First-principles data

compound  space group  system  method  remark  result
L12 VPd₃  -  -  HISS  doubtful: the run may have ended in a false, metastable or unconverged electronic or spin state  electronic DOS in a window of about ±0.4 eV centered on the Fermi energy 0.580 states/eV per atom; near-E_F spin polarization -10.93 %; highest spin moment of any atom 2.435 Bohr magnetons
Nb2MoGa2  P4/mbm  neutral O interstitial, 30-atom cell  DFT (r2SCAN)  -  electronic DOS in a window of about ±0.4 eV centered on the Fermi energy 0.416 states/eV per atom
CoNi₇Ge₄  No. 6  neutral Ge-site vacancy (site 2 of 4), 24-atom supercell  hybrid DFT (HSE06)  -  electronic DOS in a window of about ±0.4 eV centered on the Fermi energy 0.405 states/eV per atom
MgRuFeP₂  No. 119  Ru-site Co, substituted fraction x = 1/5  DFT (PBEsol)  -  electronic DOS in a window of about ±0.4 eV centered on the Fermi energy 0.520 states/eV per atom
NbMn₈Ru₃  No. 156  neutral Mn-site vacancy (site 1 of 4), 36-atom supercell  AM05  -  electronic DOS in a window of about ±0.4 eV centered on the Fermi energy 1.237 states/eV per atom
LaPt₄Ag  No. 216  Ag-site Au, substituted fraction x = 1/4  hybrid DFT (HSE06)  -  electronic DOS in a window of about ±0.4 eV centered on the Fermi energy 0.462 states/eV per atom
Ga₃Al₂P₃Sb₂  No. 160  Sb-site S (next to 4 Ga), substituted fraction x = 1/8  DFT (LDA)  -  electronic DOS in a window of about ±0.4 eV centered on the Fermi energy 0.156 states/eV per atom
inverse Heusler Fe₂CoSi  -  -  r2SCAN-L  -  electronic DOS in a window of about ±0.4 eV centered on the Fermi energy 0.442 states/eV per atom; near-E_F spin polarization 33.59 %; highest spin moment of any atom 2.645 Bohr magnetons
beta-NiAl  -  Ni-site Cr, dopant: Cr, 6.25%  r2SCAN+SOC  -  electronic DOS in a window of about ±0.4 eV centered on the Fermi energy 0.471 states/eV per atom; total magnetic moment per cell 3.277 Bohr magnetons; highest spin moment of any atom 2.858 Bohr magnetons; maximum absolute local orbital moment 0.013 Bohr magnetons
Sc₈Au₆InSn  No. 12  -  DFT (PBEsol)  -  electronic DOS in a window of about ±0.4 eV centered on the Fermi energy 0.876 states/eV per atom; mixing energy relative to Sc₄Au₃In and Sc₄Au₃Sn in the R3̄m structure -1.182 meV/atom
W₃VS₅Se₃  No. 6  neutral W-on-Se antisite defect (site 3 of 3), 24-atom supercell  r2SCAN+rVV10+SOC  -  electronic DOS in a window of about ±0.4 eV centered on the Fermi energy 0.078 states/eV per atom
MnCoP₆  No. 12  neutral P-on-Co antisite defect, 32-atom supercell  hybrid DFT (HSE06)  -  electronic DOS in a window of about ±0.4 eV centered on the Fermi energy 0.048 states/eV per atom; near-E_F spin polarization -75.64 %; total magnetic moment per cell 5.992 Bohr magnetons; highest spin moment of any atom 2.224 Bohr magnetons
Sn₇C  No. 215  -  r2SCAN-L  -  electronic DOS in a window of about ±0.4 eV centered on the Fermi energy 0.357 states/eV per atom; mixing energy relative to Sn and C in the Fd3̄m structure 387.0 meV/atom
MgSc₂Au  No. 123  neutral Mg-on-Au antisite defect, 32-atom supercell  r2SCAN+D3(BJ)  -  electronic DOS in a window of about ±0.4 eV centered on the Fermi energy 0.625 states/eV per atom
Ba₂NiSi₃  No. 189  -  HSEsol  -  electronic DOS in a window of about ±0.4 eV centered on the Fermi energy 0.281 states/eV per atom
Pd3Ni7  P-6m2  Zn substituting for Ni (site 4 of 4), 14.3% Zn  HISS  doubtful: the cell isn't fully relaxed  electronic DOS in a window of about ±0.4 eV centered on the Fermi energy 0.362 states/eV per atom; near-E_F spin polarization -32.61 %; total magnetic moment per cell 6.78 Bohr magnetons; highest spin moment of any atom 1.265 Bohr magnetons
Ir2RhPt  P4/mmm  neutral Rh-on-Ir antisite, 32-atom cell  hybrid DFT (HSE06)  -  electronic DOS in a window of about ±0.4 eV centered on the Fermi energy 1.015 states/eV per atom
PdAuO₂  No. 194  neutral Pd-site vacancy, 32-atom supercell  HISS  doubtful: the cells may be in different spin or electronic states, so their differences needn't come from the stated change  electronic DOS in a window of about ±0.4 eV centered on the Fermi energy 0.227 states/eV per atom
Ni₂CuIn  No. 119  neutral Cu-site vacancy, 32-atom supercell  OFR2  -  electronic DOS in a window of about ±0.4 eV centered on the Fermi energy 0.837 states/eV per atom
RuNiCu₄Al₆  No. 99  neutral Ru-on-Cu antisite defect (site 2 of 4), 48-atom supercell  r2SCAN+SOC  -  electronic DOS in a window of about ±0.4 eV centered on the Fermi energy 0.242 states/eV per atom
ZrTaNbMoS₈  No. 25  -  SCAN+rVV10  doubtful: a missing or small moment may come from starting with too little spin, or none  electronic DOS in a window of about ±0.4 eV centered on the Fermi energy 0.492 states/eV per atom; highest spin moment of any atom 0.005 Bohr magnetons
Hf5GaSb3  P63/mcm  -  hybrid DFT (HSE06)  -  electronic DOS in a window of about ±0.4 eV centered on the Fermi energy 0.325 states/eV per atom
LaScZn₂  No. 123  neutral Sc-site vacancy, 32-atom supercell  DFT (r2SCAN)  -  electronic DOS in a window of about ±0.4 eV centered on the Fermi energy 0.873 states/eV per atom
Yb₂Pd₂In  No. 127  -  DFT (r2SCAN)  doubtful: the average over energy may be far from the value at the Fermi level itself, and can even change the other way  electronic DOS in a window of about ±0.4 eV centered on the Fermi energy 4.942 states/eV per atom
Y₃Sc₃IrTe₂  No. 157  -  DFT (PBEsol)  -  electronic DOS in a window of about ±0.4 eV centered on the Fermi energy 1.004 states/eV per atom
La₈Bi₄SbTe₃  No. 166  neutral Bi-site vacancy (site 2 of 2), 32-atom supercell  hybrid DFT (HSE06)  -  electronic DOS in a window of about ±0.4 eV centered on the Fermi energy 0.398 states/eV per atom
TaTe₅  No. 63  -  r2SCAN+SOC  -  electronic DOS in a window of about ±0.4 eV centered on the Fermi energy 0.432 states/eV per atom
SnGe3C2  P3m1  neutral C vacancy (next to 1 Ge and 3 Sn), 24-atom cell  r2SCAN+D3(BJ)  -  electronic DOS in a window of about ±0.4 eV centered on the Fermi energy 0.217 states/eV per atom
Hf₂Ta₃VC₆  No. 156  neutral C-site vacancy (site 2 of 6), 48-atom supercell  HISS  -  electronic DOS in a window of about ±0.4 eV centered on the Fermi energy 0.224 states/eV per atom
CaZn  No. 194  -  DFT (LDA)  -  electronic DOS in a window of about ±0.4 eV centered on the Fermi energy 0.776 states/eV per atom
TiNi2Al  P63/mmc  neutral Ti vacancy, 32-atom cell  AM05  -  electronic DOS in a window of about ±0.4 eV centered on the Fermi energy 0.747 states/eV per atom
Mg₂Pt₅Au  No. 55  neutral Pt-site vacancy (site 2 of 3), 32-atom supercell  DFT (PBEsol)  -  electronic DOS in a window of about ±0.4 eV centered on the Fermi energy 0.727 states/eV per atom